We ran RPBE on r²SCAN geometries on an extra Si atom in amorphous NbN (relaxed from the largest voids, mean over sites) (remark: not checked against measurements; a learned potential made the glass; the glass settled further at some sites) and found that its solution energy referenced to bulk Si is 0.72 eV.
We ran optB86b-vdW on r²SCAN geometries on a W substitutional on Ir (WIr) in IrSi (space group Pnma) (rich limits set by the pure elements or spontaneous vacancies, ignoring other compounds) (remark: not checked against measurements) and found that its solution energy of W under Ir-rich conditions, relative to bulk W is 1.62 eV and its solution energy of W under Si-rich conditions, relative to bulk W is 0.33 eV.